DFT results

monoclinic CoTeSeBr2 in Pm, wavelength: 1064, thickness: 10 by r2SCAN+rVV10 -> smallest principal value of ħω_p 0.66 eV, energy width ΔE of the transparent range above the lowest plasmon resonance 0.00 eV, reflectivity R(λ = 1064 nm) 52 %, plasmonic figure of merit −ε′/ε″ at 1064 nm 0.00, L* colour parameter 66, CIE a* 3
orthorhombic Na4SnSb3 in Pmm2, wavelength: 633, thickness: 10 by DFT-PBE -> smallest principal value of ħω_p 1.98 eV, energy width ΔE of the transparent range above the lowest plasmon resonance 0.40 eV, reflectivity R(λ = 633 nm) 58 %, plasmonic figure of merit −ε′/ε″ at 633 nm 0.88, L* colour parameter 80, CIE a* -4
tetragonal BaOs2B2 in I4/mmm, wavelength: 633, thickness: 10 by DFT-PBEsol -> smallest principal value of ħω_p 1.08 eV, ratio of the second-largest to the largest principal plasma energy 1, reflectivity R(λ = 633 nm) 36 %, plasmonic figure of merit −ε′/ε″ at 633 nm 0.00, L* colour parameter 66, CIE a* 1
cubic CaLuPd2 in Fm-3m, wavelength: 633, thickness: 10 by DFT-PBEsol -> smallest principal value of ħω_p 6.15 eV, reflectivity R(λ = 633 nm) 69 %, plasmonic figure of merit −ε′/ε″ at 633 nm 1.27, L* colour parameter 79, CIE a* 5, CIE b* 19
cubic LiInSb in F-43m, wavelength: 250, thickness: 10 by DFT-r2SCAN -> smallest principal value of ħω_p 5.23 eV, energy of the lowest plasmon mode 12.73 eV, reflectivity R(λ = 250 nm) 64 %, plasmonic figure of merit −ε′/ε″ at 250 nm 1.18, L* colour parameter 76, CIE a* -15
tetragonal BaTl2Sb in P4/mmm, wavelength: 532, thickness: 10 by DFT-PBEsol -> smallest principal value of ħω_p 3.82 eV, reflectivity R(λ = 532 nm) 64 %, plasmonic figure of merit −ε′/ε″ at 532 nm 0.66, L* colour parameter 85, CIE a* 0.00, CIE b* 1
rutile rhodium(IV) oxide, wavelength: 633, thickness: 200 by DFT-PBEsol -> smallest principal value of ħω_p 3.36 eV, ratio of the second-largest to the largest principal plasma energy 1, reflectivity R(λ = 633 nm) 28 %, plasmonic figure of merit −ε′/ε″ at 633 nm 0.00, L* colour parameter 66, CIE a* -8
tetragonal TlY2O2 in I4/mmm by DFT-r2SCAN -> smallest principal value of ħω_p 0.73 eV, flat-surface absorptance averaged over the solar spectrum 44 %, visible light transmission (VLT) at 200 nm film thickness 41 %, ratio of the second-largest to the largest principal plasma energy 1